Simulation summary

At the ωB97M-V/SMD//B3LYP-D4 with no outer waters level, [Mn(HO₂)₂(H₂O)₄] (solvent: water) (octahedral, sextet, ligand bound by 2 O, protonated at O ×2; ligand, in any protonation state: peroxide) shows a lowest Wiberg bond order from Mn to the ligand's O of 0.26, a highest Wiberg bond order from Mn to the ligand's O of 0.27, a Mn–O_w Wiberg bond index (min) of 0.11 and a highest WBI among the Mn–H2O bonds of 0.13.